Relaxed structures from a DFT study of In on Ge's site at the Lomer edge dislocation in Ge (Fd-3m)

They can include metastable forms and reference structures, such as a clean host or a free molecule. Learned potentials proposed many of the starting structures, and made any amorphous part.

The defect in the dipole's cell (Ge559In, charge -1), relaxed in r2SCAN:
560
Lattice="19.962 -20.1924 -2.0262 19.9653 20.1924 1.9898 0 0 16.0607" pbc="T T T"
Ge 20.052 -18.034 -0.018
Ge 22.155 -16.59 -0.021
Ge 18.179 -16.54 -0.014
Ge 20.491 -12.269 -0.019
Ge 24.501 -12.271 -0.024
Ge 16.586 -12.211 -0.015
Ge 12.658 -12.088 -0.012
Ge 10.644 -10.765 -0.01
Ge 14.661 -10.765 -0.014
Ge 18.559 -10.793 -0.016
Ge 22.499 -10.819 -0.023
Ge 26.568 -10.846 -0.026
Ge 8.647 -6.774 -0.008
Ge 12.641 -6.773 -0.012
Ge 16.518 -6.609 -0.014
Ge 20.393 -6.491 -0.019
Ge 24.431 -6.446 -0.025
Ge 28.563 -6.319 -0.002
Ge 32.654 -6.319 -0.005
Ge 10.643 -5.476 -0.01
Ge 6.783 -5.266 -0.008
Ge 14.505 -5.266 -0.013
Ge 18.353 -5.057 -0.018
Ge 22.332 -5.032 -0.022
Ge 26.403 -4.949 -0.032
Ge 34.812 -4.95 -0.04
Ge 30.607 -4.822 0.018
Ge 9.399 -1.312 -0.009
Ge 11.89 -1.312 -0.01
Ge 5.639 -0.822 -0.004
Ge 15.648 -0.82 -0.016
Ge 1.611 -0.744 -0.002
Ge 19.678 -0.744 -0.017
Ge 23.715 -0.688 -0.021
Ge 37.504 -0.687 -0.036
Ge 27.773 -0.529 -0.023
Ge 33.446 -0.527 -0.03
Ge 19.683 -19.443 1.989
Ge 22.335 -15.157 1.987
Ge 18.36 -15.126 1.993
Ge 20.397 -13.695 1.989
Ge 24.424 -13.738 1.983
Ge 16.517 -13.582 1.994
Ge 10.644 -9.428 1.997
Ge 14.661 -9.425 1.994
Ge 18.559 -9.398 1.992
Ge 22.501 -9.366 1.985
Ge 26.564 -9.354 1.99
Ge 30.608 -9.337 1.982
Ge 8.631 -8.105 1.999
Ge 12.656 -8.104 1.996
Ge 16.586 -7.98 1.993
Ge 20.487 -7.919 1.989
Ge 24.501 -7.917 1.982
Ge 28.569 -7.842 1.987
Ge 10.644 -4.174 1.997
Ge 6.87 -3.905 2
Ge 14.42 -3.904 1.995
Ge 18.17 -3.639 1.99
Ge 22.153 -3.598 1.986
Ge 26.268 -3.492 1.979
Ge 34.95 -3.493 1.972
Ge 30.609 -3.269 1.992
Ge 8.872 -2.6 1.998
Ge 12.417 -2.601 1.997
Ge 5.192 -2.22 2.003
Ge 16.096 -2.218 1.992
Ge 20.046 -2.153 1.989
Ge 24.068 -2.109 1.985
Ge 37.148 -2.108 1.969
Ge 28.236 -1.966 1.972
Ge 32.981 -1.966 1.964
Ge 8.276 1.971 2.001
Ge 13.014 1.971 1.994
Ge 4.108 2.113 2.005
Ge 17.182 2.114 1.991
Ge 21.202 2.158 1.988
Ge 25.14 2.233 1.993
Ge 36.078 2.234 1.982
Ge 28.838 2.6 1.975
Ge 32.38 2.599 1.974
Ge 10.644 3.24 1.998
Ge 6.304 3.496 2.001
Ge 14.984 3.496 1.994
Ge 19.097 3.602 1.99
Ge 23.073 3.651 1.992
Ge 26.833 3.904 1.982
Ge 34.384 3.904 1.977
Ge 30.609 4.175 1.98
Ge 8.621 7.83 2
Ge 12.671 7.829 1.997
Ge 16.752 7.921 1.993
Ge 20.763 7.923 1.988
Ge 24.667 7.981 1.983
Ge 28.597 8.103 1.981
Ge 10.645 9.339 1.997
Ge 14.684 9.346 1.994
Ge 18.753 9.373 1.991
Ge 22.694 9.4 1.985
Ge 26.592 9.425 1.983
Ge 24.737 13.583 1.984
Ge 16.824 13.746 1.992
Ge 20.86 13.702 1.989
Ge 22.9 15.134 1.986
Ge 18.921 15.161 1.988
Ge 20.047 -18.036 3.996
Ge 22.151 -16.592 3.993
Ge 18.171 -16.548 3.997
Ge 20.492 -12.267 3.996
Ge 24.497 -12.276 3.994
Ge 16.586 -12.211 4.001
Ge 12.658 -12.087 4.003
Ge 26.563 -10.856 3.994
Ge 10.644 -10.764 4.005
Ge 14.661 -10.764 4.001
Ge 18.558 -10.793 3.999
Ge 22.5 -10.818 3.993
Ge 8.646 -6.774 4.007
Ge 12.642 -6.772 4.003
Ge 16.519 -6.608 4.001
Ge 20.395 -6.491 3.996
Ge 24.429 -6.451 3.991
Ge 28.559 -6.31 3.988
Ge 32.659 -6.31 3.985
Ge 10.643 -5.476 4.005
Ge 6.782 -5.266 4.007
Ge 14.506 -5.266 4.003
Ge 18.354 -5.057 3.998
Ge 22.335 -5.033 3.994
Ge 26.4 -4.954 3.988
Ge 34.815 -4.954 3.981
Ge 30.608 -4.77 4.002
Ge 9.398 -1.312 4.005
Ge 11.891 -1.312 4.005
Ge 5.636 -0.823 4.011
Ge 15.652 -0.821 3.999
Ge 1.604 -0.746 4.012
Ge 19.685 -0.746 3.997
Ge 23.726 -0.692 3.993
Ge 37.492 -0.691 3.978
Ge 27.829 -0.557 3.985
Ge 33.389 -0.556 3.977
Ge 7.864 0.554 4.008
Ge 13.423 0.555 4.001
Ge 3.761 0.694 4.012
Ge 17.527 0.695 3.998
Ge 21.568 0.749 3.994
Ge 25.6 0.826 3.993
Ge 35.618 0.827 3.98
Ge 29.362 1.313 3.985
Ge 31.856 1.312 3.984
Ge 10.645 4.776 4.006
Ge 6.436 4.958 4.009
Ge 14.854 4.958 4.002
Ge 18.918 5.036 3.998
Ge 22.894 5.064 3.997
Ge 26.748 5.266 3.989
Ge 34.471 5.266 3.984
Ge 30.61 5.476 3.987
Ge 8.593 6.309 4.006
Ge 12.696 6.309 4.003
Ge 16.827 6.453 4
Ge 20.857 6.497 3.998
Ge 24.735 6.61 3.991
Ge 28.612 6.773 3.989
Ge 32.607 6.775 3.985
Ge 14.69 10.838 4.011
Ge 18.753 10.825 3.999
Ge 22.694 10.795 3.993
Ge 26.592 10.766 3.991
Ge 24.668 12.212 3.991
Ge 16.752 12.275 3.999
Ge 20.765 12.273 3.995
Ge 12.684 12.35 4.01
Ge 19.101 16.595 3.997
Ge 23.084 16.552 3.995
Ge 21.207 18.039 3.994
Ge 19.683 -19.443 6.004
Ge 22.332 -15.16 6.001
Ge 18.359 -15.127 6.002
Ge 20.396 -13.695 6.001
Ge 24.42 -13.744 5.998
Ge 16.516 -13.582 6.008
Ge 10.644 -9.428 6.013
Ge 14.662 -9.425 6.009
Ge 18.56 -9.398 6.007
Ge 22.501 -9.367 6.001
Ge 26.569 -9.346 5.997
Ge 30.608 -9.335 5.995
Ge 8.631 -8.105 6.015
Ge 12.656 -8.103 6.011
Ge 16.586 -7.979 6.008
Ge 20.488 -7.919 6.004
Ge 24.501 -7.918 5.999
Ge 28.579 -7.827 5.996
Ge 10.644 -4.174 6.013
Ge 6.869 -3.904 6.015
Ge 14.421 -3.904 6.011
Ge 18.172 -3.64 6.005
Ge 22.156 -3.599 6.002
Ge 26.271 -3.494 5.998
Ge 34.947 -3.494 5.991
Ge 30.61 -3.242 5.995
Ge 8.871 -2.599 6.013
Ge 12.417 -2.601 6.012
Ge 5.191 -2.22 6.018
Ge 16.097 -2.219 6.007
Ge 20.049 -2.154 6.005
Ge 24.071 -2.109 6.002
Ge 37.145 -2.109 5.987
Ge 28.24 -1.966 5.999
Ge 32.976 -1.966 5.991
Ge 8.274 1.97 6.016
Ge 13.015 1.97 6.009
Ge 4.105 2.112 6.02
Ge 17.185 2.113 6.005
Ge 21.206 2.156 6.002
Ge 25.155 2.221 6
Ge 36.063 2.222 5.989
Ge 28.837 2.599 5.995
Ge 32.382 2.598 5.994
Ge 10.643 3.238 6.012
Ge 6.302 3.495 6.015
Ge 14.986 3.494 6.009
Ge 19.101 3.601 6.005
Ge 23.081 3.644 6.002
Ge 26.834 3.905 5.996
Ge 34.383 3.905 5.992
Ge 30.609 4.173 5.994
Ge 8.62 7.825 6.016
Ge 12.671 7.825 6.013
Ge 16.756 7.916 6.011
Ge 20.763 7.925 6.003
Ge 24.667 7.981 5.999
Ge 28.597 8.104 5.997
Ge 10.645 9.333 6.014
Ge 14.689 9.337 6.014
Ge 18.753 9.372 6.006
Ge 22.694 9.4 6
Ge 26.592 9.426 5.998
Ge 24.736 13.584 5.999
Ge 16.826 13.741 6.007
Ge 20.859 13.701 6.004
Ge 22.898 15.134 6.001
Ge 18.918 15.16 6.004
Ge 20.051 -18.035 8.012
Ge 22.153 -16.592 8.009
Ge 18.179 -16.541 8.008
Ge 20.49 -12.27 8.011
Ge 24.497 -12.277 8.004
Ge 16.586 -12.212 8.016
Ge 12.657 -12.088 8.018
Ge 26.563 -10.856 8.001
Ge 10.644 -10.765 8.02
Ge 14.661 -10.765 8.016
Ge 18.558 -10.793 8.014
Ge 22.498 -10.82 8.008
Ge 8.646 -6.774 8.022
Ge 12.642 -6.772 8.018
Ge 16.519 -6.608 8.016
Ge 20.395 -6.491 8.011
Ge 24.429 -6.451 8.007
Ge 28.559 -6.31 8.004
Ge 32.659 -6.31 8.001
Ge 10.643 -5.476 8.021
Ge 6.782 -5.266 8.022
Ge 14.506 -5.266 8.018
Ge 18.354 -5.057 8.013
Ge 22.335 -5.033 8.011
Ge 26.4 -4.954 8.008
Ge 34.815 -4.955 8.001
Ge 30.608 -4.77 7.989
Ge 9.398 -1.312 8.021
Ge 11.891 -1.312 8.02
Ge 5.636 -0.823 8.026
Ge 15.652 -0.821 8.014
Ge 1.604 -0.746 8.028
Ge 19.685 -0.746 8.013
Ge 23.725 -0.692 8.01
Ge 37.493 -0.691 7.995
Ge 27.83 -0.557 8.012
Ge 33.389 -0.556 8.004
Ge 7.864 0.554 8.024
Ge 13.423 0.555 8.017
Ge 3.761 0.694 8.027
Ge 17.527 0.695 8.013
Ge 21.568 0.749 8.01
Ge 25.6 0.826 8.009
Ge 35.618 0.828 7.996
Ge 29.362 1.313 8.005
Ge 31.856 1.313 8.004
Ge 10.645 4.773 8.021
Ge 6.435 4.956 8.024
Ge 14.855 4.956 8.017
Ge 18.92 5.033 8.012
Ge 22.894 5.064 8.006
Ge 26.748 5.266 8.005
Ge 34.47 5.266 8
Ge 30.61 5.476 8.001
Ge 8.593 6.305 8.022
Ge 12.696 6.305 8.019
Ge 16.831 6.448 8.015
Ge 20.857 6.497 8.01
Ge 24.736 6.61 8.006
Ge 28.612 6.772 8.004
Ge 32.606 6.774 8
Ge 14.685 10.846 8.018
Ge 18.753 10.824 8.014
Ge 22.694 10.795 8.008
Ge 26.592 10.766 8.006
Ge 24.667 12.212 8.007
Ge 16.752 12.274 8.016
Ge 20.764 12.274 8.011
Ge 12.673 12.366 8.019
Ge 19.098 16.594 8.013
Ge 23.082 16.552 8.01
Ge 21.205 18.038 8.01
Ge 19.69 -19.443 10.019
Ge 22.335 -15.157 10.017
Ge 18.359 -15.129 10.02
Ge 20.395 -13.696 10.018
Ge 24.424 -13.739 10.014
Ge 16.517 -13.583 10.024
Ge 10.644 -9.429 10.028
Ge 14.661 -9.425 10.024
Ge 18.559 -9.398 10.022
Ge 22.5 -9.367 10.016
Ge 26.564 -9.354 10.004
Ge 30.608 -9.337 10.007
Ge 8.631 -8.105 10.03
Ge 12.656 -8.104 10.026
Ge 16.586 -7.98 10.023
Ge 20.487 -7.919 10.019
Ge 24.501 -7.918 10.016
Ge 28.568 -7.842 10.005
Ge 10.644 -4.174 10.028
Ge 6.87 -3.905 10.03
Ge 14.42 -3.904 10.026
Ge 18.17 -3.639 10.02
Ge 22.153 -3.598 10.018
Ge 26.267 -3.492 10.016
Ge 34.951 -3.493 10.01
Ge 30.609 -3.269 9.998
Ge 8.872 -2.599 10.028
Ge 12.416 -2.601 10.028
Ge 5.192 -2.22 10.034
Ge 16.096 -2.218 10.022
Ge 20.046 -2.153 10.021
Ge 24.067 -2.109 10.019
Ge 37.149 -2.108 10.004
Ge 28.235 -1.966 10.025
Ge 32.981 -1.966 10.017
Ge 8.275 1.97 10.031
Ge 13.014 1.97 10.024
Ge 4.107 2.112 10.035
Ge 17.183 2.113 10.02
Ge 21.202 2.158 10.017
Ge 25.141 2.232 10.008
Ge 36.078 2.234 9.996
Ge 28.839 2.6 10.015
Ge 32.38 2.599 10.014
Ge 10.643 3.238 10.028
Ge 6.303 3.495 10.031
Ge 14.984 3.495 10.025
Ge 19.098 3.601 10.021
Ge 23.073 3.65 10.013
Ge 26.833 3.903 10.012
Ge 34.384 3.904 10.007
Ge 30.609 4.175 10.009
Ge 8.62 7.825 10.028
Ge 12.671 7.825 10.025
Ge 16.756 7.915 10.02
Ge 20.764 7.922 10.018
Ge 24.667 7.98 10.014
Ge 28.597 8.103 10.012
Ge 10.645 9.333 10.028
Ge 14.689 9.336 10.021
Ge 18.754 9.371 10.022
Ge 22.695 9.4 10.015
Ge 26.592 9.425 10.013
Ge 24.736 13.584 10.014
Ge 16.826 13.741 10.024
Ge 20.859 13.702 10.019
Ge 22.898 15.134 10.017
Ge 18.918 15.16 10.021
Ge 20.051 -18.033 12.027
Ge 22.154 -16.591 12.024
Ge 18.175 -16.545 12.027
Ge 20.491 -12.269 12.027
Ge 24.501 -12.271 12.022
Ge 16.586 -12.211 12.031
Ge 12.658 -12.089 12.033
Ge 10.644 -10.766 12.035
Ge 14.661 -10.765 12.032
Ge 18.559 -10.793 12.029
Ge 22.499 -10.819 12.024
Ge 26.567 -10.846 12.021
Ge 8.647 -6.774 12.037
Ge 12.641 -6.773 12.033
Ge 16.518 -6.609 12.031
Ge 20.393 -6.491 12.026
Ge 24.431 -6.446 12.023
Ge 28.563 -6.318 11.993
Ge 32.653 -6.319 11.99
Ge 10.643 -5.476 12.036
Ge 6.783 -5.266 12.038
Ge 14.505 -5.266 12.033
Ge 18.352 -5.057 12.029
Ge 22.332 -5.032 12.027
Ge 26.403 -4.949 12.028
Ge 34.812 -4.95 12.021
Ge 30.608 -4.821 11.973
Ge 9.398 -1.312 12.036
Ge 11.89 -1.312 12.035
Ge 5.639 -0.822 12.041
Ge 15.649 -0.821 12.029
Ge 1.611 -0.744 12.042
Ge 19.678 -0.744 12.027
Ge 23.715 -0.688 12.025
Ge 37.504 -0.687 12.01
Ge 27.774 -0.53 12.02
Ge 33.446 -0.527 12.01
Ge 7.866 0.555 12.039
Ge 13.421 0.556 12.032
Ge 3.765 0.695 12.043
Ge 17.523 0.696 12.028
Ge 21.562 0.75 12.025
Ge 25.578 0.844 12.009
Ge 35.641 0.846 11.997
Ge 29.358 1.301 12.018
Ge 31.86 1.302 12.018
Ge 10.645 4.776 12.036
Ge 6.436 4.958 12.039
Ge 14.854 4.958 12.032
Ge 18.918 5.036 12.028
Ge 22.895 5.062 12.024
Ge 26.747 5.264 12.02
Ge 34.471 5.265 12.016
Ge 30.61 5.475 12.018
Ge 8.593 6.309 12.037
Ge 12.696 6.308 12.034
Ge 16.827 6.453 12.031
Ge 20.858 6.496 12.026
Ge 24.735 6.609 12.021
Ge 28.611 6.771 12.019
Ge 32.607 6.773 12.015
Ge 14.69 10.837 12.024
Ge 18.754 10.825 12.029
Ge 22.694 10.795 12.023
Ge 26.592 10.765 12.021
Ge 24.668 12.212 12.021
Ge 12.685 12.349 12.028
Ge 16.752 12.274 12.032
Ge 20.765 12.273 12.026
Ge 19.102 16.595 12.029
Ge 23.084 16.552 12.025
Ge 21.207 18.039 12.026
Ge 19.691 -19.442 14.035
Ge 22.336 -15.156 14.032
Ge 18.359 -15.128 14.036
Ge 20.396 -13.696 14.034
Ge 24.424 -13.738 14.029
Ge 16.517 -13.583 14.039
Ge 10.644 -9.429 14.043
Ge 14.662 -9.425 14.039
Ge 18.56 -9.398 14.037
Ge 22.502 -9.365 14.031
Ge 26.575 -9.338 14.027
Ge 30.608 -9.329 14.025
Ge 8.631 -8.105 14.045
Ge 12.656 -8.104 14.041
Ge 16.586 -7.98 14.039
Ge 20.488 -7.918 14.034
Ge 24.502 -7.916 14.029
Ge 28.584 -7.816 14.026
Ge 10.644 -4.174 14.043
Ge 6.872 -3.905 14.045
Ge 14.418 -3.904 14.041
Ge 18.163 -3.639 14.035
Ge 22.134 -3.595 14.032
Ge 26.237 -3.466 14.028
Ge 34.982 -3.467 14.021
In 30.613 -3.138 14.027
Ge 8.873 -2.6 14.044
Ge 12.415 -2.601 14.043
Ge 5.197 -2.219 14.049
Ge 16.091 -2.218 14.037
Ge 20.034 -2.152 14.035
Ge 24.043 -2.112 14.032
Ge 37.174 -2.112 14.017
Ge 28.151 -1.907 14.029
Ge 33.069 -1.904 14.02
Ge 8.276 1.972 14.046
Ge 13.013 1.972 14.04
Ge 17.182 2.114 14.036
Ge 21.202 2.159 14.033
Ge 25.146 2.227 14.031
Ge 36.072 2.228 14.019
Ge 28.84 2.598 14.025
Ge 32.379 2.596 14.025
Ge 10.644 3.24 14.044
Ge 6.304 3.496 14.047
Ge 14.984 3.496 14.04
Ge 19.098 3.602 14.036
Ge 23.078 3.646 14.033
Ge 26.834 3.902 14.027
Ge 34.382 3.902 14.023
Ge 30.609 4.174 14.025
Ge 8.621 7.829 14.044
Ge 12.671 7.829 14.041
Ge 16.752 7.921 14.039
Ge 20.763 7.923 14.033
Ge 24.666 7.981 14.029
Ge 28.597 8.102 14.027
Ge 10.645 9.338 14.044
Ge 14.684 9.346 14.041
Ge 18.753 9.372 14.037
Ge 22.694 9.4 14.031
Ge 26.592 9.425 14.028
Ge 24.737 13.583 14.029
Ge 16.824 13.746 14.039
Ge 20.86 13.702 14.034
Ge 22.9 15.134 14.033
Ge 18.921 15.161 14.037
Ge 4.109 2.114 14.05
Ge 13.421 0.556 16.047
Ge 17.523 0.696 16.044
Ge 21.561 0.75 16.041
Ge 35.642 0.846 16.041
Ge 29.357 1.301 16.032
Ge 31.86 1.301 16.031
Ge 14.853 4.959 16.047
Ge 18.918 5.036 16.043
Ge 22.895 5.063 16.04
Ge 26.747 5.265 16.034
Ge 34.471 5.265 16.03
Ge 30.61 5.475 16.032
Ge 12.696 6.31 16.05
Ge 16.827 6.454 16.046
Ge 20.857 6.496 16.042
Ge 24.735 6.609 16.036
Ge 28.611 6.772 16.035
Ge 32.607 6.773 16.031
Ge 18.752 10.826 16.044
Ge 22.694 10.795 16.038
Ge 26.592 10.765 16.036
Ge 14.679 10.854 16.048
Ge 24.668 12.212 16.037
Ge 16.751 12.276 16.046
Ge 20.764 12.274 16.041
Ge 12.669 12.377 16.049
Ge 19.121 16.598 16.043
Ge 23.092 16.553 16.04
Ge 21.219 18.039 16.04
Ge 7.866 0.555 16.054
Ge 3.765 0.695 16.058
Ge 25.578 0.844 16.053
Ge 10.645 4.777 16.051
Ge 6.437 4.959 16.054
Ge 8.593 6.31 16.052
